Relaxed structures from a DFT study of CH3F adsorbed on Al/Ru-terminated RuAl(110)

They can include metastable forms and reference structures, such as a clean host or a free molecule. Learned potentials proposed many of the starting structures, and made any amorphous part.

A slab (Al32CFH3Ru32), relaxed in rev-vdW-DF2 with the first 32 atoms held:
69
Lattice="10.3674 0 0 -3.4558 9.7744 0 0 0 25" pbc="T T F"
Ru 0.864 1.222 6
Al 3.456 1.222 6
Ru 6.048 1.222 6
Al 8.639 1.222 6
Al 0 3.665 6
Ru 2.592 3.665 6
Al 5.184 3.665 6
Ru 7.776 3.665 6
Ru -0.864 6.109 6
Al 1.728 6.109 6
Ru 4.32 6.109 6
Al 6.912 6.109 6
Al -1.728 8.553 6
Ru 0.864 8.553 6
Al 3.456 8.553 6
Ru 6.048 8.553 6
Al 0 0 8.116
Ru 2.592 0 8.116
Al 5.184 0 8.116
Ru 7.776 0 8.116
Ru -0.864 2.444 8.116
Al 1.728 2.444 8.116
Ru 4.32 2.444 8.116
Al 6.912 2.444 8.116
Al -1.728 4.887 8.116
Ru 0.864 4.887 8.116
Al 3.456 4.887 8.116
Ru 6.048 4.887 8.116
Ru -2.592 7.331 8.116
Al 0 7.331 8.116
Ru 2.592 7.331 8.116
Al 5.184 7.331 8.116
Ru 0.855 1.226 10.209
Al 3.45 1.216 10.213
Ru 6.042 1.226 10.21
Al 8.633 1.213 10.211
Al 0.01 3.68 10.23
Ru 2.593 3.663 10.208
Al 5.187 3.672 10.213
Ru 7.783 3.659 10.209
Ru -0.866 6.11 10.209
Al 1.718 6.094 10.228
Ru 4.314 6.116 10.206
Al 6.909 6.101 10.212
Ru 0.872 8.549 10.208
Ru 6.053 8.549 10.209
Al -1.722 8.559 10.213
Al 3.462 8.562 10.211
Ru 2.592 0.001 12.312
Al 5.181 0.004 12.335
Ru 7.775 0 12.314
Al 1.726 2.442 12.329
Ru 4.318 2.444 12.298
Al 6.905 2.445 12.336
Ru 9.494 2.43 12.293
Al -1.728 4.885 12.328
Al 3.462 4.888 12.314
Ru 6.05 4.888 12.312
Al -0.001 7.335 12.321
Ru 2.599 7.344 12.293
Al 5.186 7.33 12.334
Ru 7.775 7.33 12.296
Al -3.453 9.769 12.335
Ru 0.868 4.889 12.363
F 0.819 4.931 14.909
H 1.92 6.632 15.183
H 2.704 5.082 15.681
C 1.769 5.657 15.67
H 1.357 5.773 16.68

A slab (Al32CFH3Ru32), relaxed in rev-vdW-DF2 with the first 32 atoms held:
69
Lattice="10.3674 0 0 -3.4558 9.7744 0 0 0 25" pbc="T T F"
Ru 0.864 1.222 6
Al 3.456 1.222 6
Ru 6.048 1.222 6
Al 8.639 1.222 6
Al 0 3.665 6
Ru 2.592 3.665 6
Al 5.184 3.665 6
Ru 7.776 3.665 6
Ru -0.864 6.109 6
Al 1.728 6.109 6
Ru 4.32 6.109 6
Al 6.912 6.109 6
Al -1.728 8.553 6
Ru 0.864 8.553 6
Al 3.456 8.553 6
Ru 6.048 8.553 6
Al 0 0 8.116
Ru 2.592 0 8.116
Al 5.184 0 8.116
Ru 7.776 0 8.116
Ru -0.864 2.444 8.116
Al 1.728 2.444 8.116
Ru 4.32 2.444 8.116
Al 6.912 2.444 8.116
Al -1.728 4.887 8.116
Ru 0.864 4.887 8.116
Al 3.456 4.887 8.116
Ru 6.048 4.887 8.116
Ru -2.592 7.331 8.116
Al 0 7.331 8.116
Ru 2.592 7.331 8.116
Al 5.184 7.331 8.116
Ru 0.865 1.219 10.208
Al 3.459 1.229 10.213
Ru 6.055 1.215 10.209
Al 8.65 1.236 10.23
Al -0.01 3.651 10.228
Ru 2.586 3.672 10.207
Al 5.181 3.658 10.212
Ru 7.773 3.666 10.209
Ru -0.856 6.105 10.208
Al 1.734 6.118 10.211
Ru 4.325 6.105 10.209
Al 6.917 6.115 10.213
Al -1.734 8.547 10.213
Al 3.45 8.544 10.211
Ru 0.859 8.556 10.209
Ru 6.039 8.557 10.209
Ru 2.59 0.001 12.298
Al 5.178 0.001 12.336
Al 1.734 2.445 12.314
Ru 4.322 2.445 12.312
Al 6.912 2.441 12.328
Al -1.729 4.891 12.321
Ru 0.871 4.901 12.294
Al 3.459 4.886 12.334
Ru 6.047 4.886 12.296
Ru -2.592 7.332 12.312
Al -0.002 7.335 12.336
Ru 2.592 7.331 12.314
Al 5.186 7.326 12.335
Ru 4.31 9.761 12.293
Al 6.91 9.773 12.328
Ru -0.86 2.444 12.363
F 9.455 2.479 14.908
H 0.192 4.175 15.194
H 0.973 2.62 15.681
C 0.039 3.197 15.675
H -0.372 3.306 16.686

A slab (Al32CFH3Ru32), relaxed in rev-vdW-DF2 with the first 32 atoms held:
69
Lattice="10.3674 0 0 -3.4558 9.7744 0 0 0 25" pbc="T T F"
Ru 0.864 1.222 6
Al 3.456 1.222 6
Ru 6.048 1.222 6
Al 8.639 1.222 6
Al 0 3.665 6
Ru 2.592 3.665 6
Al 5.184 3.665 6
Ru 7.776 3.665 6
Ru -0.864 6.109 6
Al 1.728 6.109 6
Ru 4.32 6.109 6
Al 6.912 6.109 6
Al -1.728 8.553 6
Ru 0.864 8.553 6
Al 3.456 8.553 6
Ru 6.048 8.553 6
Al 0 0 8.116
Ru 2.592 0 8.116
Al 5.184 0 8.116
Ru 7.776 0 8.116
Ru -0.864 2.444 8.116
Al 1.728 2.444 8.116
Ru 4.32 2.444 8.116
Al 6.912 2.444 8.116
Al -1.728 4.887 8.116
Ru 0.864 4.887 8.116
Al 3.456 4.887 8.116
Ru 6.048 4.887 8.116
Ru -2.592 7.331 8.116
Al 0 7.331 8.116
Ru 2.592 7.331 8.116
Al 5.184 7.331 8.116
Ru 0.86 1.226 10.211
Al 3.45 1.214 10.219
Ru 6.044 1.226 10.208
Al 8.636 1.216 10.213
Al 0.004 3.67 10.213
Ru 2.597 3.663 10.21
Al 5.188 3.672 10.211
Ru 7.78 3.663 10.209
Ru -0.869 6.111 10.209
Al 1.724 6.104 10.213
Ru 4.316 6.112 10.21
Al 6.908 6.103 10.212
Ru 0.867 8.55 10.21
Ru 6.051 8.548 10.208
Al -1.723 8.56 10.219
Al 3.459 8.558 10.214
Al 5.186 0.002 12.33
Ru 7.777 0 12.311
Ru -0.864 2.445 12.298
Al 1.731 2.443 12.338
Al 6.915 2.443 12.335
Ru 4.327 2.452 12.294
Al -1.728 4.886 12.335
Ru 0.863 4.886 12.309
Al 3.453 4.889 12.337
Ru 6.046 4.888 12.31
Al -0.001 7.328 12.333
Ru 2.592 7.331 12.3
Al 5.181 7.332 12.336
Ru 7.769 7.323 12.298
Al -3.455 9.773 12.327
Ru -0.859 9.77 12.332
H 2.498 0.136 14.517
C 2.388 0.437 15.592
F 1.857 1.722 15.643
H 3.38 0.436 16.065
H -1.757 9.514 16.087

A slab (Al32CFH3Ru32), relaxed in rev-vdW-DF2 with the first 32 atoms held:
69
Lattice="10.3674 0 0 -3.4558 9.7744 0 0 0 25" pbc="T T F"
Ru 0.864 1.222 6
Al 3.456 1.222 6
Ru 6.048 1.222 6
Al 8.639 1.222 6
Al 0 3.665 6
Ru 2.592 3.665 6
Al 5.184 3.665 6
Ru 7.776 3.665 6
Ru -0.864 6.109 6
Al 1.728 6.109 6
Ru 4.32 6.109 6
Al 6.912 6.109 6
Al -1.728 8.553 6
Ru 0.864 8.553 6
Al 3.456 8.553 6
Ru 6.048 8.553 6
Al 0 0 8.116
Ru 2.592 0 8.116
Al 5.184 0 8.116
Ru 7.776 0 8.116
Ru -0.864 2.444 8.116
Al 1.728 2.444 8.116
Ru 4.32 2.444 8.116
Al 6.912 2.444 8.116
Al -1.728 4.887 8.116
Ru 0.864 4.887 8.116
Al 3.456 4.887 8.116
Ru 6.048 4.887 8.116
Ru -2.592 7.331 8.116
Al 0 7.331 8.116
Ru 2.592 7.331 8.116
Al 5.184 7.331 8.116
Ru 0.866 1.22 10.209
Al 3.459 1.229 10.213
Ru 6.055 1.215 10.209
Al 8.65 1.237 10.23
Al -0.011 3.651 10.228
Ru 2.586 3.672 10.208
Al 5.181 3.658 10.213
Ru 7.773 3.666 10.208
Ru -0.855 6.106 10.207
Al 1.734 6.118 10.211
Ru 4.325 6.105 10.21
Al 6.917 6.115 10.213
Al -1.734 8.547 10.212
Al 3.449 8.544 10.211
Ru 0.858 8.557 10.209
Ru 6.039 8.557 10.209
Al 5.178 0.001 12.335
Al 10.365 -0.001 12.328
Al 1.732 2.444 12.321
Ru 4.321 2.444 12.312
Al 6.911 2.442 12.328
Al -1.729 4.893 12.314
Ru 0.874 4.898 12.293
Al 3.461 4.886 12.335
Ru 6.049 4.886 12.297
Ru -2.591 7.333 12.312
Al -0.002 7.333 12.334
Ru 2.592 7.331 12.314
Al 5.187 7.326 12.336
Ru -0.865 9.773 12.296
Ru 4.31 9.761 12.293
Ru -0.864 2.448 12.363
F -0.813 2.413 14.909
H 0.439 4.005 15.187
C -0.433 3.543 15.674
H -1.281 4.241 15.691
H -0.188 3.187 16.682

A slab (Al32CFH3Ru32), relaxed in rev-vdW-DF2 with the first 32 atoms held:
69
Lattice="10.3674 0 0 -3.4558 9.7744 0 0 0 25" pbc="T T F"
Ru 0.864 1.222 6
Al 3.456 1.222 6
Ru 6.048 1.222 6
Al 8.639 1.222 6
Al 0 3.665 6
Ru 2.592 3.665 6
Al 5.184 3.665 6
Ru 7.776 3.665 6
Ru -0.864 6.109 6
Al 1.728 6.109 6
Ru 4.32 6.109 6
Al 6.912 6.109 6
Al -1.728 8.553 6
Ru 0.864 8.553 6
Al 3.456 8.553 6
Ru 6.048 8.553 6
Al 0 0 8.116
Ru 2.592 0 8.116
Al 5.184 0 8.116
Ru 7.776 0 8.116
Ru -0.864 2.444 8.116
Al 1.728 2.444 8.116
Ru 4.32 2.444 8.116
Al 6.912 2.444 8.116
Al -1.728 4.887 8.116
Ru 0.864 4.887 8.116
Al 3.456 4.887 8.116
Ru 6.048 4.887 8.116
Ru -2.592 7.331 8.116
Al 0 7.331 8.116
Ru 2.592 7.331 8.116
Al 5.184 7.331 8.116
Ru 0.873 1.219 10.206
Al 3.462 1.231 10.211
Ru 6.053 1.218 10.21
Al 8.645 1.228 10.213
Al -0.006 3.66 10.212
Ru 2.586 3.669 10.209
Al 5.178 3.657 10.211
Ru 7.767 3.67 10.209
Ru -0.862 6.107 10.209
Al 1.732 6.116 10.213
Ru 4.327 6.102 10.209
Al 6.922 6.124 10.23
Al -1.739 8.538 10.228
Al 3.453 8.545 10.213
Ru 0.858 8.559 10.208
Ru 6.045 8.553 10.208
Al -0.001 0.006 12.314
Ru 2.602 0.011 12.293
Al 5.188 -0.001 12.335
Ru -0.864 2.446 12.312
Al 1.727 2.446 12.334
Ru 4.32 2.444 12.314
Al 6.915 2.438 12.336
Ru 0.863 4.886 12.296
Al 3.45 4.888 12.335
Ru 6.038 4.873 12.293
Al 8.637 4.887 12.328
Al 0.005 7.331 12.32
Ru 2.593 7.331 12.312
Al 5.183 7.329 12.329
Ru 4.321 9.773 12.297
Ru -2.592 7.335 12.363
F -2.533 7.31 14.91
H -1.283 8.906 15.171
C -2.149 8.444 15.668
H -2.998 9.139 15.69
H -1.893 8.091 16.674
